Relaxed structures from a DFT study of these cases:
- an N dangling bond (backed by two Ga and one Al) with Se in place of the N near the interface of Si3N4 on the polar faces of Al0.25Ga0.75N
- an N dangling bond (backed by two Ga and one Al) near the interface of Si3N4 on the polar faces of Al0.25Ga0.75N

They can include metastable forms and reference structures, such as a clean host or a free molecule. Learned potentials proposed many of the starting structures, and made any amorphous part.

A periodic cell (Al20Ga55H21N146Si50), relaxed in r2SCAN:
292
Lattice="11.4786 0 0 -0.4415 11.4701 0 -0.3003 -0.2072 23.7841" pbc="T T T"
H 7.179 10.263 0.002
N 10.136 1.149 0.478
N 9.102 4.33 0.7
N 4.246 11.015 0.738
N 6.916 1.925 0.786
N 3.755 2.661 0.819
N 0.683 3.43 0.838
N 6.01 4.978 0.817
N -0.133 6.556 0.829
N 10.479 9.612 0.85
N 1.57 0.352 0.928
N 8.217 7.318 0.944
N 5.161 7.988 0.914
N 2.036 8.824 0.862
N 3.017 5.761 1.001
N 7.401 10.365 0.985
Ga 8.671 2.429 1.241
Al 9.181 10.921 1.307
Ga 6.469 0.22 1.414
Ga 3.297 0.834 1.408
Al 0.342 1.614 1.355
Ga 5.611 3.128 1.406
Al 0.762 10.128 1.411
Ga 2.497 4.035 1.459
Ga 10.866 4.736 1.481
Ga 7.771 5.509 1.468
Al 4.685 6.221 1.481
Ga 1.705 6.994 1.454
Ga 10.013 7.834 1.466
Ga 6.901 8.584 1.54
Ga 3.818 9.28 1.479
N 9.162 10.894 3.23
N 0.303 1.699 3.274
N 8.727 2.466 3.256
N 0.796 10.029 3.327
N 6.467 0.157 3.362
N 3.435 0.904 3.363
N 5.601 3.272 3.362
N 2.515 4.003 3.413
N 10.901 4.77 3.376
N 7.768 5.499 3.389
N 4.765 6.286 3.393
N 1.671 7.065 3.427
N 10.019 7.809 3.385
N 6.881 8.57 3.45
N 3.832 9.277 3.41
Ga 1.632 0.397 3.912
Ga 10.039 1.197 3.939
Ga 6.938 1.964 3.927
Al 2.985 5.776 3.937
Ga 3.844 2.702 3.984
Ga 0.754 3.454 3.99
Ga 9.133 4.229 3.98
Al 6.028 5.009 3.98
Ga -0.102 6.554 4.018
Ga 8.248 7.298 4.011
Al 5.151 8.04 4.016
Al 2.078 8.818 4.006
Ga 10.485 9.623 3.955
Ga 7.395 10.39 3.965
Ga 4.286 11.098 4.023
N 1.652 0.426 5.885
N 10.052 1.195 5.892
N 6.943 1.921 5.899
N 3.853 2.712 5.927
N 0.734 3.504 5.937
N 9.201 4.264 5.922
N 6.061 5.006 5.863
N 2.956 5.802 5.859
N 8.277 7.324 5.937
N 5.144 8.097 5.894
N 2.121 8.822 5.903
N 10.49 9.625 5.898
N 7.376 10.421 5.917
N -0.08 6.521 5.963
N 4.327 11.095 5.976
Al 6.504 0.181 6.526
Ga 8.716 2.462 6.514
Ga 5.627 3.223 6.531
Ga 2.53 4.012 6.526
Al 10.938 4.763 6.529
Ga 7.823 5.52 6.51
Ga 4.732 6.285 6.517
Al 1.679 7.06 6.486
Ga 10.063 7.842 6.532
Ga 6.926 8.615 6.51
Al 3.852 9.336 6.521
Ga 0.79 10.116 6.547
Ga 9.163 10.889 6.542
Ga 3.413 0.928 6.554
Ga 0.342 1.7 6.556
N 6.509 0.196 8.431
N 10.963 4.764 8.422
N 7.794 5.529 8.441
N 1.7 7.071 8.373
N 3.899 9.308 8.408
N 3.396 0.977 8.513
N 0.388 1.677 8.522
N 8.729 2.48 8.452
N 5.606 3.263 8.489
N 2.588 3.981 8.484
N 4.803 6.293 8.474
N 10.071 7.889 8.472
N 6.916 8.607 8.45
N 0.818 10.171 8.512
N 9.179 10.899 8.489
Ga 9.169 4.289 9.027
Ga -0.067 6.582 9.009
Ga 8.281 7.336 9.012
Al 5.197 8.068 9.024
Ga 10.059 1.219 9.105
Ga 6.958 1.98 9.088
Al 3.878 2.73 9.091
Ga 0.817 3.493 9.124
Al 6.079 5.011 9.055
Ga 2.999 5.794 9.077
Ga 2.128 8.836 9.088
Ga 7.401 10.389 9.08
Ga 4.284 11.116 9.056
Al 1.692 0.435 9.151
Ga 10.528 9.676 9.169
N 9.179 4.306 10.946
N -0.033 6.637 10.929
N 8.319 7.363 10.921
N 5.202 8.073 10.909
N 10.054 1.296 11.044
N 3.9 2.743 10.985
N 6.112 4.992 10.953
N 2.957 5.835 11.022
N 2.172 8.799 11.047
N 7.422 10.401 11.04
N 4.256 11.042 10.996
N 1.67 0.45 11.063
N 7.034 1.979 11.058
N 0.813 3.486 11.124
N 10.54 9.75 11.178
Ga 10.956 4.858 11.503
Ga 6.459 0.165 11.568
Al 0.341 1.697 11.635
Al 8.78 2.579 11.585
Ga 5.657 3.218 11.618
Ga 7.85 5.603 11.593
Ga 4.769 6.267 11.56
Al 1.659 7.069 11.636
Ga 10.077 7.898 11.566
Ga 6.971 8.589 11.557
Al 3.919 9.263 11.571
Ga 3.456 0.953 11.702
Ga 2.613 4.044 11.745
Ga 9.126 11.025 11.743
Ga 0.925 10.116 11.807
H 0.212 1.486 13.21
H 3.656 1.102 13.266
N 6.142 0.058 13.404
N 8.961 2.971 13.393
N 10.798 5.222 13.414
N 8.075 5.761 13.515
N 5.012 6.128 13.467
N 1.392 7.188 13.501
N 9.973 7.839 13.457
N 6.979 8.288 13.454
N 4.064 8.723 13.521
N 3.024 4.258 13.599
N 5.625 3.162 13.735
N 1.558 9.88 13.725
N 9.066 0.026 13.771
H -0.002 4.566 13.844
H 6.605 3.422 13.906
H 4.27 9.661 13.905
Si 9.18 4.584 13.96
Si -0.222 6.866 14.045
Si 8.394 7.411 13.996
Si 5.487 7.639 14.039
H 0.455 2.682 14.222
Si 4.598 4.664 14.22
Si 2.368 8.404 14.237
H 9.369 11.001 14.332
Si 5.698 1.389 14.443
Si 7.014 11.207 14.446
Si 8.896 1.746 14.567
N 0.582 3.426 14.921
Si 2.21 3.903 15.03
Si 0.864 10.675 14.995
N 7.324 1.397 15.152
N 1.545 0.864 15.31
N 10.65 10.697 15.459
N 9.306 4.355 15.632
N 4.732 0.526 15.718
N 3.399 2.773 15.681
N 8.473 7.825 15.708
N 10.151 1.873 15.764
N -0.383 6.785 15.777
N 5.685 7.672 15.771
N 6.661 10.199 15.753
N 2.807 8.19 15.93
Si 10.703 3.477 16.042
N 4.754 4.864 15.988
N 2.05 5.341 16.048
Si -0.068 0.833 16.119
Si 3.072 1.193 16.064
H 9.087 5.093 16.288
Si 7.068 8.603 16.282
N 1.254 10.101 16.605
Si 9.82 7.526 16.73
Si 4.337 8.03 16.676
Si 5.375 10.953 16.725
Si 0.596 5.774 16.813
Si 4.531 3.357 16.859
H 6.466 2.176 16.97
Si 3.43 5.382 17.011
Si -0.387 10.196 17.071
Si 2.577 9.43 17.268
N 4.31 9.684 17.274
N -0.084 4.221 17.404
N 5.69 2.396 17.601
N 2.721 1.275 17.733
H 6.919 6.121 17.724
N 10.344 8.882 17.744
N -0.124 0.296 17.819
N 9.495 6.346 17.927
N 6.916 0.174 18.018
N 3.403 4.009 18.035
N 3.756 6.809 17.98
N 7.14 8.822 17.978
H 2.072 0.584 18.09
N 0.758 6.773 18.203
Si 2.595 2.673 18.733
Si 8.018 5.885 18.702
Si 7.443 10.406 18.709
H 9.035 2.777 18.922
Si 2.208 7.287 18.884
N 2.234 8.999 18.94
Si 5.956 1.302 19.006
N 9.975 2.374 18.983
Si -0.271 3.62 19.037
Si 10.732 6.476 19.128
Si 10.405 0.724 19.252
N 8.219 4.369 19.306
N 9.054 10.666 19.319
N 1.071 2.67 19.522
Si 6.62 8.164 19.529
Si 10.193 9.246 19.469
N 5.001 -0.003 19.785
Si 4.359 6.372 19.883
N -0.152 5.113 19.97
N 3.613 2.369 20.055
N 5.312 4.957 20.094
N 7.589 6.911 20.084
N 10.051 7.688 20.145
N 5.001 7.978 20.058
N 6.691 9.806 20.142
N 2.629 6.273 20.248
N 2.162 0.247 20.347
N 6.249 2.507 20.258
Si 1.793 10.007 20.343
Si 7.022 4.056 20.352
N 0.074 9.77 20.424
Si 3.757 0.765 20.624
Si 4.765 3.401 20.626
Si 4.852 9.79 20.616
Si 1.097 1.506 20.852
N 10.985 0.827 21.036
H -0.283 10.556 20.987
Si 1.129 5.764 21.061
Si 8.777 7.369 21.292
N 3.201 9.814 21.445
H 0.296 8.081 21.485
Si 7.314 10.107 21.748
N 0.594 7.212 21.914
N 8.353 0.303 21.976
N 7.241 4.277 22.102
N 8.314 8.784 22.112
N 5.565 10.156 22.235
H 7.542 0.832 22.316
N 4.035 0.91 22.315
N 1.627 2.323 22.297
N 4.419 3.652 22.295
N 9.437 5.989 22.313
Si 9.805 1.219 22.362
N 10.068 3.008 22.362
N 0.703 4.91 22.491
H 5.396 6.113 22.469
Si 8.867 4.342 22.705
Si 4.044 10.79 22.768
Si 3.355 2.381 22.875
Si 0.325 3.325 22.875
Si 5.689 4.711 22.857
Si -0.4 6.216 22.884
H 1.779 8.538 23.625
H 10.092 9.336 23.611
H 7.922 7.225 23.712
H 4.89 7.819 23.677
